amorphous SiO2 with 4.1 OH/nm², Hf(NO3)4 adsorbed on a full inhibitor layer of (dimethylamino)trimethylsilane (bound by SiMe3(NMe2) + H* → SiC3H9* + C2H7N; 2.8 per nm²), less one molecule per cell,, 1.45 nm² of surface per supercell by HSE06-D3(BJ)//r²SCAN+rVV10 (remark: not checked against measurements; one patch of a glass that a learned potential made; the slab has a lower form) => molecular adsorption energy (negative if bound) -0.82 eV
bare W(110), dicarbonyl(methylcyclopentadienyl)(nitrosyl)molybdenum adsorbed on a full inhibitor layer of acetic acid (bound by AcOH → C2H3O2* + ½ H2; 7.4 per nm²), less one molecule per cell,, 1.48 nm² cell by optB88-vdW//r²SCAN+rVV10 (remark: not checked against measurements) => molecular adsorption energy (negative if bound) -0.62 eV
amorphous Si3N4 with surface densities of 4.3 NH2 and 4.3 NH per nm², Mo(CO)6 adsorbed on a full inhibitor layer of pivalic acid (bound by tBuCOOH + NH2* → C5H9O2* + NH3; 3.4 per nm²), less one molecule per cell,, 1.16 nm² of surface per supercell by optB88-vdW//r²SCAN+rVV10 (remark: not checked against measurements; one patch of a glass that a learned potential made; the slab has a lower form) => molecular adsorption energy (negative if bound) -0.81 eV
pristine Ru(0001), RuO4 adsorbed on a full inhibitor layer of ethanol (bound by EtOH → C2H5O* + ½ H2; 5.7 per nm²), less one molecule per cell,, 1.57 nm² of surface per supercell by optB88-vdW//r²SCAN+rVV10 (remark: not checked against measurements; the adsorbed precursor is ionized, so this holds only at about one per cell) => molecular adsorption energy (negative if bound) -1.12 eV
amorphous HfO2 with 6.7 OH/nm², 1,3-dimethylimidazol-2-ylidene adsorbed, 1.19 nm² of surface per supercell by r²SCAN+rVV10 (remark: not checked against measurements; one patch of a glass that a learned potential made) => molecular adsorption energy (negative if bound) -1.70 eV
amorphous Al2O3 with 7.2 OH per nm², WCl5 adsorbed on a full inhibitor layer of aniline (bound by aniline + OH* → C6H6N* + H2O; 4.5 per nm²), 1.11 nm² cell by HSE06-D3(BJ)//r²SCAN+rVV10 (remark: not checked against measurements; its electronic state is in doubt; one patch of a glass that a learned potential made; the slab has a lower form) => molecular adsorption energy (negative if bound) -0.50 eV